Simulation summary

1. Hf2TiO6 (P4_2/mnm, #136): r2SCAN cohesive energy Ec including the spin-orbit interaction 7.34 eV per atom
2. rhombohedral lanthanum tungsten nitride: r2SCAN cohesive energy Ec including the spin-orbit interaction 6.37 eV per atom
3. MgHfO3 (magnesium hafnate) (R3c, #161): r2SCAN cohesive energy Ec including the spin-orbit interaction 6.69 eV per atom
4. Ca6PtO8 (Fm-3m, #225): r2SCAN cohesive energy Ec including the spin-orbit interaction 5.45 eV per atom
5. Na2PtC2 (P-3m1, #164): r2SCAN cohesive energy Ec including the spin-orbit interaction 4.62 eV per atom
6. PtSiS (Pca2_1, #29): r2SCAN cohesive energy Ec including the spin-orbit interaction 5.06 eV per atom
7. Na2Pt(OH)6 (sodium hexahydroxyplatinate) (P-3, #147): r2SCAN+rVV10 cohesive energy Ec including the spin-orbit interaction 3.83 eV per atom
8. Na6WP4 (P6_3mc, #186): r2SCAN cohesive energy Ec including the spin-orbit interaction 3.06 eV per atom